Compound, Symmetry, System, Method, Remark, Formation energy [eV]
Al2AsSb, "Pmm2, no. 25", "H_i[0], relative to the pure elements, supercell of 48 atoms", TM, doubtful: it includes the strain energy of another functional's geometry, 0.96
YCu3Al2, "P6/mmm, no. 191", "Y_i[0], relative to the pure elements, supercell of 54 atoms", r2SCAN, -, 1.64
La2Pd4InAl3, "C222, no. 21", "Pd_Al[0] (4-fold site), relative to the pure elements, supercell of 30 atoms", HSE06, doubtful: it includes the strain energy of another functional's geometry, 0.08
Ta5W3, "P4/mmm, no. 123", "V_Ta[0] (site 1 of 3), tantalum-rich, 32 atoms/cell", PBEsol, -, 5.20
Ge2Si, "Pmm2, no. 25", "V_Ge[0] (site 5 of 8), silicon-rich, 48 atoms/cell", HSE06, doubtful: it includes the strain energy of another functional's geometry, 3.69
CaPt4Si2, P42/mnm, "neutral Pt vacancy, 28-atom cell, from the pure elements", AM05, doubtful: it includes the strain energy of another functional's geometry, 2.00
TaWMoP3, "Pmm2, no. 25", "V_Ta[0] (site 1 of 2), relative to the pure elements, supercell of 48 atoms", HSE06, doubtful: it includes the strain energy of another functional's geometry, 3.37
Mg4Au2In, "R-3m, no. 166", "Mg_i[0], relative to the pure elements, supercell of 28 atoms", HSE06, doubtful: it includes the strain energy of another functional's geometry, 0.08
Ca2VO3, "Immm, no. 71", "Vac_Ca[0], relative to the pure elements, supercell of 36 atoms", HSE06, -, 3.04
Rb3VCO8, "Cm, no. 8", "Vac_O[0] (site 4 of 6), relative to the pure elements, supercell of 26 atoms", PBEsol, -, 4.63
WMoS3Se, Cm, "neutral Se-on-S antisite (site 2 of 3), 36-atom cell, from the pure elements", HSE06+D3(BJ), doubtful: it includes the strain energy of another functional's geometry, 0.48
Zr3SSe5, "P3m1, no. 156", "O_i[0], relative to the pure elements, supercell of 36 atoms", SevenNet-l3i5+D3(BJ) (machine-learned potential), -, -1.63
Mg5Pt3, "P-1, no. 2", "V_Mg[0] (site 2 of 3), platinum-rich, 32 atoms/cell", r2SCAN, doubtful: it includes the strain energy of another functional's geometry, 0.93
LaZnAl2Si, "I4mm, no. 107", "V_La[0], relative to the pure elements, supercell of 25 atoms", TPSS, doubtful: it includes the strain energy of another functional's geometry, 3.53
Ni3Au2CuSn6, "P-3m1, no. 164", "V_Au[0], relative to the pure elements, supercell of 36 atoms", r²SCAN+rVV10, -, 1.21
Cs2CaH4, "I4/mmm, no. 139", "Ca_i[0], relative to the pure elements, supercell of 35 atoms", PET-OMat-S (machine-learned potential), -, 2.36
Sr3Zn3Al, "P-1, no. 2", "V_Zn[0] (next to 2 Zn), relative to the pure elements, supercell of 28 atoms", MACE-MPA-0 (machine-learned potential), -, 0.74
Al6P3As2Sb, "Cm, no. 8", "V_As[0] (site 1 of 2), relative to the pure elements, supercell of 36 atoms", MS-PBEl, doubtful: it includes the strain energy of another functional's geometry, 3.76
Ca2Nb3O8, "C2/m, no. 12", "V_O[0] (next to 2 Nb), relative to the pure elements, supercell of 26 atoms", r²SCAN+rVV10, "doubtful: a missing or small moment may come from starting with too little spin, or none", 6.19
La3ScSn12, "P4/mmm, no. 123", "V_Sn[0] (site 1 of 5), relative to the pure elements, supercell of 32 atoms", r²SCAN+SOC, doubtful: it includes the strain energy of another functional's geometry, 0.63
GeSi5, "P63mc, no. 186", "Si_Ge[0], germanium-rich, 48 atoms/cell", r2SCAN, -, -0.08
YFe2O4, "C2/m, no. 12", "V_Y[0], relative to the pure elements, supercell of 28 atoms", HSE06, doubtful: it includes the strain energy of another functional's geometry, 7.87
In5GaAs3Sb3, "P3m1, no. 156", "In_i[0], relative to the pure elements, supercell of 36 atoms", SevenNet-l3i5+D3(BJ) (machine-learned potential), -, 1.52
GaAl3N4, P-4m2, "neutral Al vacancy (site 1 of 2), 32-atom cell, from the pure elements", r2SCAN, -, 9.62